Simulation summary

Calculations on the removal of one surface atom as SiH2(g) on Si(111), with one H on each top Si atom, after adsorbing 3.5 H per nm² (1.15 nm² cell) with rev-vdW-DF2//r2SCAN+rVV10 (remark: not checked against measurements; a rebuilt layer, which a real surface needn't reach; an upper bound) yield a removal energy of the most easily removed site found, with surface species providing any ligands of 3.97 eV.

Calculations on the removal of one surface atom as SiF3(g) on Si0.5Ge0.5(100)-(2×1), with one H on each dimer atom, after replacing 6.5 H per nm² by F (1.23 nm² cell) with rev-vdW-DF2//r2SCAN+rVV10 (remark: not checked against measurements; a rebuilt layer, which a real surface needn't reach; an upper bound; one random arrangement of the alloy) yield a removal energy of the most easily removed site found, with surface species providing any ligands of 2.82 eV.